Computed values

Formula  Symmetry  Method  Result  expt.
Rb2MnF6 (rubidium manganese fluoride)  P63mc  DFT-PBE  formation energy -2.71 eV per atom  -
CsCuNiF6 (cesium copper nickel fluoride)  Imma  r²SCAN+U  theoretical band gap 0.00 eV  -
Al3 B1 C3  P63/mmc  DFT-r2SCAN  density 2.67 g/cm³; energy above competing phases 6 meV/atom; cohesive energy 5.90 eV/atom  Al3 B1 C3 (phase not stated): density 2.58 g/cm³ (ceramic)
C8 I2 Ru4 Y5  C2/m  DFT-PBE  formation energy -0.35 eV per atom  -
CsCuBeCl4 (cesium copper beryllium chloride)  I-4  DFT-PBE  formation energy -1.36 eV per atom  -
zircon-type PrCrO4  -  r²SCAN linear response, Monte Carlo  Néel temperature by linear response 30 K  -
K3 Sb1 Se3  P213  r²SCAN+rVV10  net magnetic moment 0.00 μB per atom  -
LiMnF3  Pnna  DFT-PBE  formation energy -2.55 eV per atom  -